formula  case  theory  remark  result
clean (100) surface of TiN  reaction [C4H7O2]* + MoO2Cl2 → Cl* + [C4H7O2]MoO2Cl* at a full inhibitor layer of butanoic acid (bound by nPrCOOH → C4H7O2* + ½ H2; 5.6 per nm²), less one molecule per cell,, at a gas pressure of 10 Pa, in a 1.78 nm² simulation cell  transition-state theory on r²SCAN+rVV10  not checked against measurements; from a constrained structure, not a true saddle; in the adsorbed product the ligand only bridges to the surface; no saddle was found; the adsorbed precursor is ionized, so this holds only at about one per cell; the product can fall back, so it assumes a further step that takes 1 s; with estimated vibrations  log10 of the net rate per site in s⁻¹, ignoring competing reactions (250 °C) 4.2; log10 of the net rate per site in s⁻¹, ignoring competing reactions (400 °C) 0.8; log10 of the net rate per site in s⁻¹, ignoring competing reactions (550 °C) -2.1
methylated amorphous SiO2 (a model of SiOCH), with 2.8 Si-CH3 and 1.4 OH per nm², carrying the product of O-H* + Ru(dmpd)2 → O-Ru(dmpd)* + Hdmpd  reaction Ru(dmpd)* + H2 → RuH(dmpd)* + H* (with that H on an atom that held the fragment), at a gas pressure of 10 Pa, in a 1.45 nm² simulation cell  transition-state theory on ωB97M-V//r²SCAN+rVV10  not checked against measurements; one patch of a glass that a learned potential made; the precursor's own reaction is doubtful; the product can fall back, so it assumes a further step that takes 1 s; the slab may have a lower form  log10 of the net rate per site in s⁻¹, ignoring competing reactions (150 °C) -14.9; log10 of the net rate per site in s⁻¹, ignoring competing reactions (250 °C) -14.0; log10 of the net rate per site in s⁻¹, ignoring competing reactions (350 °C) -13.4; log10 of the net rate per site in s⁻¹, ignoring competing reactions (450 °C) -13.0
clean (110) surface of tungsten  reaction CHO2* + H2O → HCOOH + OH* at a full inhibitor layer of HCOOH (bound by HCOOH → CHO2* + ½ H2; 7.4 per nm²), supercell area of 1.48 nm²  rev-vdW-DF2//r²SCAN+rVV10  r2SCAN+rVV10 missed its lab check on layers' densities and losses  activation barrier (from the adsorbed state) 0.69 eV; transition-state energy (relative to the separated reactants) 0.15 eV; reaction energy (from the separated reactants to the adsorbed products) 0.04 eV; reaction energy (from the separated reactants to the separated products) 1.17 eV; reaction energy (from the separated reactants to the separated products, with the surface annealed) 0.92 eV; desorption energy of the gaseous product 1.13 eV
a-HfO₂ (6.7 OH/nm²)  reaction Hf(NMe2)4 → HfC8H24N4(H)* (in which the surface's O-H bond parts, with what it took from the surface in brackets; Hf(NMe2)4 = tetrakis(dimethylamido)hafnium) at a full inhibitor layer of (dimethylamino)dimethyl(3,3,3-trifluoropropyl)silane (bound by SiMe2(C2H4CF3)(NMe2) + H* → SiC5H10F3* + C2H7N; 1.7 per nm²), less one molecule per cell,, at a gas pressure of 10 Pa, in a 1.19 nm² simulation cell  transition-state theory on r²SCAN+rVV10  not checked against measurements; a product has no bond to the surface, and might desorb; one patch of a glass that a learned potential made; the product can fall back, so it assumes a further step that takes 1 s; with estimated vibrations  log10 of the net rate per site in s⁻¹, ignoring competing reactions (150 °C) -8.3; log10 of the net rate per site in s⁻¹, ignoring competing reactions (250 °C) -10.5; log10 of the net rate per site in s⁻¹, ignoring competing reactions (350 °C) -12.2
clean (111) surface of copper  triisobutylaluminium adsorbed on a full inhibitor layer of aniline (bound by aniline → C6H6N* + ½ H2; 5.4 per nm²), supercell area of 1.48 nm²  transition-state theory on r²SCAN+rVV10  not checked against measurements; with estimated vibrations  log10 of the rate constant of molecular desorption in s⁻¹ (150 °C) 12.7
bare Ru(0001)  reaction Hf(NMe2)4 → C8H23HfN4* + H* (by C-H scission; Hf(NMe2)4 = tetrakis(dimethylamido)hafnium) at a full inhibitor layer of p-toluidine (bound by toluidine → C7H8N* + ½ H2; 1.9 per nm²), 1.57 nm² cell  rev-vdW-DF2//r²SCAN+rVV10  not checked against measurements  reaction energy (from the separated reactants to the adsorbed products) 0.12 eV
amorphous MoO3 with 4.1 OH per nm² (a model of molybdenum's native oxide), carrying the product of O-H* + Ru(tmm)(CO)3 → O-Ru(CO)3(tmm·H)*  reaction Ru(CO)3(tmm·H)* + H2 → RuH(CO)3* + tmm·H2, at a gas pressure of 10 Pa, in a 1.46 nm² simulation cell  transition-state theory on r²SCAN+rVV10  not checked against measurements; one patch of a glass that a learned potential made  log10 of the rate constant of desorption of the gaseous product in s⁻¹ (250 °C) 10.1; log10 of the reaction probability per collision (250 °C) -13.7